Calculated properties

[r2SCAN meta-GGA] fluorine substituting for oxygen in amorphous InGaZnO₄ with a low density of 4.75 g/cm³, charge -1, as a fluoride ion, with two electrons trapped near it, with F bonded to Ga at 1.87 Å, In at 2.24 Å (remark: a learned potential made the glass): highest harmonic wavenumber of the defect with the host atoms frozen = 447 cm⁻¹, Bader charge on that F atom = -0.79 e